Crystal & Case & Method & Remark & Theoretical band gap (counting any defect levels) [eV] \\
\hline
antipolar orthorhombic (Pbca) HfO₂ co-doped with 6.25 cat.% Mg and 12.5 cat.% Ta & zero stress, one Hf₂₆Ta₄Mg₂O₆₄ special quasirandom structure (SQS) & HSE06 on r2SCAN+rVV10 geometries & not checked against measurements & 4.77 \\
La,Ta-codoped polar orthorhombic HfO₂ (Pca2₁) with 6.25% La and 6.25% Ta on the cation sites & in-plane lattice fixed to the polar phase's (001) plane at +2% biaxial strain, most stable orientation of this phase, one Hf₂₈La₂Ta₂O₆₄ special quasirandom structure & r²SCAN & not checked against measurements & 4.25 \\